TaRuNiCu (space group Pmmm)
functional: r²SCAN
density of states within about 0.4 eV of the Fermi level: 0.338 states/eV per atom

S3Sc2 (space group C2/c, No. 15), (010)-oriented surface, film thickness 16.3 Å
functional: N12
electron affinity: 4.22 eV

CdMg5S6, (010) film, roughly 11 Å in thickness, a {110} face of the cubic parent, outermost sulfur substituted with selenium
functional: r²SCAN
electron affinity: 3.37 eV

GaScY, (100) film, ~8 Å thick, indexed on the ordered crystal's axes
functional: GGA-PBEsol
density of states within about 0.2 eV of the Fermi level: 1.053 states/eV per atom

AlC2Ta3 MAX phase, mercury dopant on an aluminum site, 12.5% Hg-doped
functional: HSE
density of states within about 0.4 eV of the Fermi level: 0.196 states/eV per atom

Ta7PbW8 (space group C2/m), far pair
functional: GGA-PBEsol
remark: doubtful
interaction energy of the pair (negative for attraction): -0.187 eV

Au3CuMg (space group C2/c, No. 15), neutral magnesium vacancy, 30-atom supercell, referenced to the pure elements
functional: HSE
remark: doubtful: it includes the strain energy of another functional's geometry
formation energy: 1.90 eV

Ti2WMoTe8 (space group Pmm2), neutral Li interstitial, 24-atom cell
functional: r2SCAN+rVV10
largest shift of a host atom: 0.132 Å

GeHf3O8 (space group I-42m, No. 121), silicon dopant on a germanium site, site fraction 1/4
functional: HSE
calculated widest gap near the Fermi level: 6.336 eV
calculated gap between filled and empty levels: 6.336 eV

Cd3Hg2S3Se2 (space group C2), (100) surface, 9.4 Å film
functional: HSE
calculated band gap: 2.07 eV

Fe5Co3PdNi (space group P4mm), (110) surface, 5.7 Å film
functional: r²SCAN
surface energy: 2.19 J/m²

InSnSr2 (space group Fm-3m, No. 225), (110)-oriented surface, film thickness 8.5 Å
functional: PET-OMat-S (machine-learned potential)
surface energy: 0.40 J/m²

Au2MgY (space group P4/mmm, No. 123)
functional: GGA-PBEsol
bulk modulus: 89 GPa

Ti8C3P2N3 (space group P-3m1)
functional: LDA
density of states within about 0.4 eV of the Fermi level: 0.347 states/eV per atom

Ba2Ge4IrPt3 (space group P-4m2, No. 115)
functional: r²SCAN
density of states within about 0.4 eV of the Fermi level: 0.543 states/eV per atom

MgAgInS3 (space group Cm)
functional: r²SCAN
mean electron effective mass: 0.21 electron masses